DFT results

perovskite SrBiO3 (at 300 K) was studied in r2SCAN, where its median mean free path of heat carriers equals 16 nm, its κ-weighted median phonon speed equals 2.3 km s⁻¹ and its median lifetime of heat-carrying phonons equals 6.1 ps. Within r2SCAN+rVV10, SnGeTe2 (space group R3m) (at 300 K) is found to have a median mean free path of heat carriers of 18 nm, a κ-weighted median phonon speed of 1.2 km s⁻¹ and a median lifetime of heat-carrying phonons of 15 ps. NiCo5S8 (space group F-43m) (at 300 K) was studied in r2SCAN, where its median mean free path of heat carriers equals 85 nm, its κ-weighted median phonon speed equals 3.2 km s⁻¹ and its median lifetime of heat-carrying phonons equals 23 ps. Within r2SCAN, Sr6CdSn(BO3)6 (space group R-3) (at 600 K) is found to have a median mean free path of heat carriers of 11 nm, a κ-weighted median phonon speed of 2.9 km s⁻¹ and a median lifetime of heat-carrying phonons of 2.7 ps. Within r2SCAN, copper(II) phosphate (space group P-1) (at 300 K) is found to have a median mean free path of heat carriers of 17 nm, a κ-weighted median phonon speed of 2.9 km s⁻¹ and a median lifetime of heat-carrying phonons of 6.2 ps. BaTeS3 (space group Pnma) (at 300 K) was studied in r2SCAN+rVV10, where its median mean free path of heat carriers equals 7.9 nm, its κ-weighted median phonon speed equals 1.7 km s⁻¹ and its median lifetime of heat-carrying phonons equals 4.2 ps. Within r2SCAN, Zn3TeS2 (space group Cc) (at 300 K) is found to have a median mean free path of heat carriers of 220 nm, a κ-weighted median phonon speed of 2.3 km s⁻¹ and a median lifetime of heat-carrying phonons of 92 ps. rubidium pentasulfide (space group P2_12_12_1) (at 300 K) was studied in r2SCAN+rVV10, where its median mean free path of heat carriers equals 9.1 nm, its κ-weighted median phonon speed equals 1.5 km s⁻¹ and its median lifetime of heat-carrying phonons equals 5.5 ps. LaYZn2As2O2 (space group P4mm) (at 300 K) was studied in r2SCAN, where its median mean free path of heat carriers equals 17 nm, its κ-weighted median phonon speed equals 2.3 km s⁻¹ and its median lifetime of heat-carrying phonons equals 7.9 ps. Within r2SCAN+U, In3CrO6 (space group R-3) (at 600 K) is found to have a median mean free path of heat carriers of 57 nm, a κ-weighted median phonon speed of 3.2 km s⁻¹ and a median lifetime of heat-carrying phonons of 15 ps. quartz-type boron phosphate (space group P3_121) (at 300 K) was studied in r2SCAN, where its median mean free path of heat carriers equals 33 nm, its κ-weighted median phonon speed equals 4.5 km s⁻¹ and its median lifetime of heat-carrying phonons equals 7.3 ps. Within r2SCAN, Ca2InOsO6 (space group P2_1/c) (at 300 K) is found to have a median mean free path of heat carriers of 35 nm, a κ-weighted median phonon speed of 3.1 km s⁻¹ and a median lifetime of heat-carrying phonons of 9.7 ps. Within r2SCAN+U, CoU2O6 (space group P321) (at 300 K) is found to have a median mean free path of heat carriers of 54 nm, a κ-weighted median phonon speed of 2.3 km s⁻¹ and a median lifetime of heat-carrying phonons of 20 ps. AlN (space group R3m) (at 600 K) was studied in r2SCAN, where its median mean free path of heat carriers equals 53 nm, its κ-weighted median phonon speed equals 5.8 km s⁻¹ and its median lifetime of heat-carrying phonons equals 8.8 ps. Within r2SCAN, Sr2YCu2AlO7 (space group Ima2) (at 600 K) is found to have a median mean free path of heat carriers of 2.5 nm, a κ-weighted median phonon speed of 2.8 km s⁻¹ and a median lifetime of heat-carrying phonons of 1.2 ps. Within r2SCAN, Mg8B5N10I (space group Imma) (at 600 K) is found to have a median mean free path of heat carriers of 13 nm, a κ-weighted median phonon speed of 2.5 km s⁻¹ and a median lifetime of heat-carrying phonons of 4.8 ps.